First-principles data

a single W adatom on Cu(100) with Ag in a quarter of its top layer by RPBE (remark: not checked against measurements; the adatom is metastable, as it's lower once it enters or rearranges the surface; the added element's arrangement is assumed) → adatom migration barrier for hopping in the most favorable direction 0.617 eV, energy barrier for the exchange mechanism with a surface atom 0.262 eV
clean C54-TiSi2(001), surface Si atom (bonded to Si and 4 Ti, and to Mo of the adsorbate; 0.1 Å below the adsorbate-free surface's top heavy atom; one of 2 alike) beside intact adsorbed MoCl5, surface coverage 0.64 nm⁻² by RPBE ΔSCF on r²SCAN+rVV10 geometries (remark: its lab check passed, but had no case like this; the thin slab distorts; the surface is metastable, as it has a lower form; at best metastable, as a reacted form is lower) → Si 2p3/2 core-level binding energy relative to EF (calibrated against one experimental peak) 99.27 eV, EB(Si 2p3/2) − EB(substrate Si 2p3/2) 0.20 eV
an N dangling bond (backed by three Ga) near the interface of HfO2 on GaN(0001), 1.1 Å into the GaN from interface 2, the N face, (000-1), of GaN against HfO2, total charge +1, reaction: N-H + H on an anion → bare N + H2 by HSE06 hybrid DFT (remark: one path at one site in one model; the bonds that change differ from those named; may include a change elsewhere in the stack; more than one step, with one saddle converged; a lower spin state wasn't relaxed; not checked against measurements) → transition state energy (ETS) with respect to the isolated neutral DB, gaseous H2 and a hole at the GaN valence band edge 1.09 eV
ZnO (wurtzite), Na content 25% and Al content 25% of cation sites, no applied stress, one quasirandom Zn24Na12Al12O48 supercell, single-domain homogeneous reversal by way of the h-BN-type structure by r²SCAN+rVV10 → transition-state cell volume normalized per cation site 22.61 Å3, transition-state c/a ratio 1.263, theoretical bandgap energy (at the transition state) 1.35 eV
gaseous N-methylmethanimine (MeNCH2), C atom (bonded to 3 H and N), single molecule in vacuum by CCSD(T) with a fixed core hole on r²SCAN+rVV10 geometries → shift in C 1s core ionisation energy relative to carbon attached to 4 H in CH4 gas 0.77 eV
Hf1 O4 Zr1 (space group #7), La_Zr-Sc_Hf pair, polar orthorhombic phase, Hf and Zr in alternate (001) planes, charge -1, spin 1/2, about C1 symmetry, nucleus: O with 1 Zr at 2.11 Å, 2 Hf at 2.13 to 2.25 Å and 1 La at 2.46 Å, 4.68 Å from the atom with the most spin by r²SCAN on HSE06 geometries (remark: this charge is never the stable one) → quadrupolar coupling constant χ of oxygen-17 -1.51 MHz, integrated spin magnetization in the atom's Voronoi volume 0.020 electrons
Mg/W co-doped tetragonal Hf0.5Zr0.5O2 (P42/nmc) with 6.25% Mg and 6.25% W on the cation sites, σ = 0, single SQS configuration, Hf14Zr14Mg2W2O64 by DFT (PBEsol) (remark: not checked against measurements; the tetragonal cell is distorted, and is tetragonal only on average) → smallest pseudocubic lattice constant 5.051 Å, intermediate edge length of the pseudocubic cell 5.060 Å, longest edge of the pseudocubic cell 5.228 Å
tetragonal N3 Nb4 (space group #139), Cl_i center, p(HCl) = p(H2) = 1 bar, assuming no compound formation by r2SCAN meta-GGA (remark: not checked against measurements) → base-10 logarithm of the solid solubility of chlorine at 100 °C in atoms per matrix atom -53.1, base-10 logarithm of the solid solubility of chlorine at 400 °C in atoms per matrix atom -32.1, base-10 logarithm of the solid solubility of chlorine at 800 °C in atoms per matrix atom -22.3
In-Ga-Zn oxide (amorphous, 5:1:3 metal atomic ratio), O atom (bonded to 3 In; to 4 In without the defect; 3.01 Å from the defect) at an O vacancy (charge +2; the missing O was bonded to 2 In and 2 Zn; nearest metals Zn at 2.4 Å, In at 2.6 Å, Zn at 2.6 Å, In at 2.7 Å and In at 3.3 Å) by r2SCAN meta-GGA (remark: not checked against measurements; a learned potential made the glass; includes a lasting rearrangement of the glass; without the cell's charged background, about 0.2 eV higher per unit of positive charge; with the core hole its sign may differ) → initial-state O 1s binding energy relative to the average for oxygen in the defect-free film -0.04 eV, defect-induced initial-state shift in the O 1s binding energy of the same atom -0.34 eV
diamond-cubic Ge (space group Fd-3m), N on Ge's site next to Si on Ge's site, at the measured lattice, charge 0, spin 1/2, about Cs symmetry by PBEsol on HSE06 geometries → net unpaired spin on all germanium atoms combined 0.92 electrons, net unpaired spin on all nitrogen atoms combined 0.07 electrons, net unpaired spin on all silicon atoms combined 0.02 electrons
Al(N(CH3)2)2Cp adsorbed on Al/Cu-terminated θ-CuAl2(101) by rev-vdW-DF2 (remark: this method missed its lab check on binding energies; the surface itself rearranges) → harmonic ΔG_ads at 200 °C, 10 Pa -0.68 eV, harmonic ΔG_ads at 300 °C, 10 Pa -0.35 eV, harmonic ΔG_ads at 400 °C, 10 Pa -0.01 eV
amorphous In-Ga-Zn oxide (In:Ga:Zn = 1:4:1), O atom (neighbours Ga at 1.85 Å (which has 4 O), Ga at 1.90 Å (3 O), In at 2.14 Å (6 O); 2.48 Å from the defect) at an O vacancy with one H 2.3 Å away (charge 0; as H on metal; the missing O was bonded to 1 In and 2 Ga; the metals nearest to the vacant site are Ga at 1.7 Å, Ga at 2.0 Å, In at 2.2 Å, Zn at 3.1 Å and Ga at 3.2 Å) by r2SCAN meta-GGA (remark: not checked against measurements; a learned potential made the glass; this form is never the stable one in HSE06) → ¹⁷O isotropic hyperfine coupling constant -30.9 MHz, ¹⁷O hyperfine tensor eigenvalue closest to zero -22.9 MHz, intermediate-magnitude principal value of the ¹⁷O hyperfine tensor -23.0 MHz, principal ¹⁷O hyperfine coupling constant of largest magnitude -46.7 MHz
the reaction AlH(CH3)2* → AlH(CH3)* + CH3* on Al-terminated Al3Ta(110) precovered with 5.7 I per nm², 1.4 nm² cell by optB88-vdW//rev-vdW-DF2 (remark: the same calculation in rev-vdW-DF2 missed its lab check on clean surfaces' barriers; the layer rearranges into a higher form than its reference, and a lower one may exist; an adsorbed state may be short-lived; only an estimate, as no saddle converged; further bonds break past the saddle) → activation energy of the reverse reaction from the separately adsorbed products 0.07 eV
tetragonal N1 W2 (space group #141), freestanding 0.43-nm-thick (100)-oriented thin film, number of atomic layers N = 2 by PBEsol on rescaled r²SCAN geometries (remark: not checked against measurements) → per-atom excess energy E_exc vs. bulk (0 K) 0.756 eV per atom, effective surface energy γ_eff at 0 K (excess energy per nominal area) 2.17 J/m²
beta-Si3N4, Hg_Si center, charge +1, spin 3/2, about C1 symmetry, nucleus: Si with 4 N at 1.71 to 1.74 Å, 1.74 Å from the atom with the most spin, the higher in isotropic coupling's size of 2 such by HSE06 hybrid DFT (remark: the ground state is unsure; the isotropic part lacks core polarization) → ²⁹Si isotropic hyperfine coupling constant 9.77 MHz, b(²⁹Si) (A∥ = a + 2b) -0.13 MHz
Ti_Sc at the Σ11 (113)[1-10] STGB in L1₂ Al3Sc, solute coverage 1.81 atoms/nm² by r²SCAN + Landauer transport (remark: this method missed its lab check on pure metals' clean boundaries; may not be converged) → segregation-induced change in GB specific resistance -0.060 fΩ m², areal resistance 1.68 fΩ m², mean probability of electron backscattering at the interface 49.0 %, areal Landauer conductance 0.2919 ×10¹⁵ S/m²
gas-phase reaction [RhCl(CO)2]2 → 2 RhCl(CO)2 by a collision-limit estimate on ωB97M(2)//PBE0-D3(BJ) (remark: not checked against measurements) → upper-bound log10 k(p→∞) at 200 °C, with k in s⁻¹ -10.3, upper-bound log10 k(p→∞) at 300 °C, with k in s⁻¹ -5.0, upper-bound log10 k(p→∞) at 400 °C, with k in s⁻¹ -1.3
adsorbed SiHCl3 on the silicon-terminated (110) surface of Mo3Si already bearing 3.7 N(CH3)2 per square nanometer, 1.35 nm² of surface per periodic cell by rev-vdW-DF2 (remark: this method missed its lab check on clean surfaces; the search may have missed a lower arrangement of the layer; it binds differently on the clean surface) → weakening of adsorption relative to the clean surface (positive if weaker) 0.14 eV
orthorhombic Si1 Ti1 (space group #62), bromine interstitial migration, parallel to [010], the direction of highest diffusivity, in 1 bar HBr + 1 bar H2, treated as a dilute solid solution with no compound phases, at equilibrium Br replaces one Si and pushes it off its site by r²SCAN+rVV10 + harmonic transition-state theory on rescaled r²SCAN geometries and vibrations (remark: not checked against measurements; the lowest interstitial has a host atom off its site, which may take a high barrier to reach; in the undisturbed crystal it would dissolve less, bind to vacancies more strongly and perhaps move faster; the small cell strains the interstitial, raising its energy; the small cell strains the saddle, raising its energy; one saddle of the network is mostly a move of host atoms, with an assumed prefactor; reaching this path from the most stable site may cost more) → base-10 logarithm of the permeability in atoms per meter per second at 100 °C -97.7, base-10 logarithm of the permeability in atoms per meter per second at 400 °C -46.8, base-10 logarithm of the permeability in atoms per meter per second at 800 °C -23.1
zircon (ZrSiO4), Cd_Si center by r2SCAN meta-GGA → Cd–O nearest-neighbour bond length for charge -2 1.97 Å, Cd dopant offset from the lattice site at q = -2 0.53 Å
dissociation of adsorbed SiH2I into adsorbed SiH2 and adsorbed I on the Si-terminated (021) surface of ZrSi2 (c < a < b setting) by optB88-vdW//rev-vdW-DF2 (remark: not checked against measurements; a pose with a barely broken bond is lower) → surface reaction energy ΔE, each adsorbate in its own cell -0.70 eV
ferroelectric orthorhombic HfO2, F_O-F_O pair, charge -1, spin 1/2, on the O site with 3 Hf at a mean 2.10 Å and the O site with 4 Hf at a mean 2.18 Å, about C1 symmetry, nucleus: F with 3 Hf at 2.12 to 2.30 Å, 1 F at 2.24 Å and 2 O at 2.32 to 2.43 Å, part of the defect, 3.28 Å from the atom with the most spin by DD-PBE0 on HSE06 geometries (remark: this charge is never the stable one; the electron may be partly the host's own) → ¹⁹F isotropic hfc constant 71.7 MHz, anisotropic hf coupling A_aniso of ¹⁹F (A∥ = A_iso + 2A_aniso) 11.3 MHz, integrated spin magnetization in the atom's Voronoi volume 0.019 electrons
rhombohedral Ga1 In1 O4 Zn1 (space group #160), As_In center, ordered host, 1×10²⁰ defects per cm³ in charge state 0 by r²SCAN + T-matrix and Boltzmann transport (remark: this method missed its lab check; the real, disordered material conducts heat much less well) → average inverse relaxation time for phonon-defect scattering at 0.5 THz 0.015 ns⁻¹
gaseous Nb(CF3)Cl4, name: tetrachloro(trifluoromethyl)niobium by ωB97M-V without VV10//ωB97X-D3(BJ) (remark: not checked against measurements) → orientationally averaged static electronic polarizability 17.8 Å3
reaction AlH3(N(CH3)3)* → AlH2(N(CH3)3)* + H* on Al-terminated Al3Ti(110) precovered with 17.9 Ti per nm², 1.4 nm² of surface per periodic cell by r²SCAN+rVV10//rev-vdW-DF2 (remark: the same calculation in rev-vdW-DF2 missed its lab check on clean surfaces' barriers; may include the slab's own magnetism; the program warned about an electronic state; an adsorbed state may be short-lived; it may split as it lands; the surface itself rearranges; the top lies below the separated reactants or products) → activation energy (Ea) relative to the adsorbed reactant state -0.08 eV
amorphous In-Zn oxide (In:Zn = 2:1), O atom (neighbours Zn at 2.03 Å (which has 4 O), In at 2.17 Å (5 O), In at 2.18 Å (5 O), In at 2.31 Å (5 O)), defect-free, quenched sample 4 by LAK ΔSCF on r²SCAN geometries (remark: not checked against measurements; a learned potential made the glass) → XPS chemical shift ΔEb of the O 1s level relative to its mean in the defect-free film 0.57 eV
Si(111)–CH3, one impact of a neutral 25 eV Ar atom, incidence along the normal, b = 0.96 Å to H at height 2.3 Å above the top and b = 0.99 Å to H at height 2.3 Å above the top, aimed 0.1 Å from the highest Si atom, slab at 0 K, depths referenced to the host's highest atom, positive below, negative above by r²SCAN molecular dynamics (remark: one trajectory, not a mean) → projectile kinetic energy at 1.2 fs 25.01 eV, projectile kinetic energy at 7.1 fs 24.75 eV, projectile kinetic energy at 13.1 fs 22.38 eV, projectile kinetic energy at 19.8 fs 13.17 eV, projectile kinetic energy at 31.5 fs 2.32 eV, projectile kinetic energy at 72.1 fs 0.40 eV
an extra O atom in amorphous Ru80P20, in one cell, at the highest saddle of the easiest endless path, with nearby atoms Ru 1.98, Ru 1.98, Ru 1.98, Ru 2.02, Ru 2.41 Å away, without zero-point energy by r2SCAN meta-GGA (remark: not checked against measurements; for H in metallic glasses such barriers are mostly above the measured ones; a learned potential made the glass) → overall activation barrier per atom for permeation from triplet O2 in the gas phase 0.65 eV, activation barrier for diffusion 1.53 eV
the reaction HCOOH* → CHOH* + O* on Ru(0001) precovered with 1.3 (Cp) per nm², 1.59 nm² cell by harmonic transition-state theory on optB88-vdW//rev-vdW-DF2 (remark: the same calculation in rev-vdW-DF2 missed its lab check on clean surfaces' barriers; any barrier to entering the layer is left out) → base-10 logarithm of the reaction probability per incident gas molecule at 300 °C, if not blocked by the layer -4.1
bare rutile GeO2(110), reaction Ge(hfac)3* + Hhfac(g) → Ge(hfac)4* + H* (on O) at a top Ge atom (originally bonded to 5 O), 1.43 nm² cell by RPBE//r²SCAN+rVV10 (remark: not checked against measurements; a state may be metastable; crowded by its periodic images; sensitive to the slab's thickness) → ligand-uptake reaction energy 0.62 eV
interstitial B atom located within the sheet of suspended monolayer InSe by dielectric-dependent range-separated hybrid r²SCAN → preferred charge state when the Fermi level lies at the middle of the band gap 1 e, upper end of the range of stable charges 1 e, q_min (stable charge states) -1 e
elementary step SiHCl3(ads) → SiCl3(ads) + H(ads) on CsCl-structured RuSi(110) terminated by both Ru and Si, at Ru precoverage of 16.5 nm⁻², 0.97 nm² of surface per periodic cell by harmonic transition-state theory on optB88-vdW//rev-vdW-DF2 (remark: the same calculation in rev-vdW-DF2 missed its lab check on clean surfaces' barriers; the program warned about an electronic state; the saddle is mainly another motion than the bond's breaking; may be too fast, as any rise to the separated fragments isn't counted) → reactive sticking coefficient at 300 °C (log10) 0.0